Calculated properties

Task: estimate the GGA-PBEsol result for Al2GaIn2P3Sb2 (space group Cm).
Answer: conduction-band effective mass 0.08 m₀

Task: estimate the GGA-PBEsol result for Zn2Be2Te3S (space group Cm).
Answer: conduction-band effective mass 0.23 m₀

Task: estimate the LDA result for NaCu2PSe2S2 (space group Fmm2).
Answer: conduction-band effective mass 0.19 m₀

Task: estimate the r²SCAN result for TiLa2BaO6 (space group R3).
Answer: conduction-band effective mass 3.03 m₀

Q: What does WC give for ordered MgSe0.5Te0.5 (space group P4/mmm)?
A: The conduction-band effective mass is 0.24 m₀.

Task: estimate the GGA-PBEsol result for HgBe4Se4Te (space group Imm2).
Answer: conduction-band effective mass 0.23 m₀

Q: What does GGA-PBEsol give for Al3As2P (space group P3m1)?
A: The conduction-band effective mass is 0.31 m₀.

Task: estimate the AK13 result for In2Ga2P3Bi (space group Cmm2).
Answer: conduction-band effective mass 0.07 m₀

Task: estimate the r²SCAN result for CsLi2Au3Br6 (space group C2/m).
Answer: conduction-band effective mass 0.36 m₀

Q: What does HLE16 give for Bi2Cl2I3Br (space group P1) (remark: doubtful)?
A: The conduction-band effective mass is 1.07 m₀.

Q: What does TASK give for ScGaAl2N4 (space group Cmmm)?
A: The conduction-band effective mass is 0.56 m₀.

Q: What does r²SCAN give for Cs3TaTe2Po2 (space group Fmm2)?
A: The conduction-band effective mass is 0.92 m₀.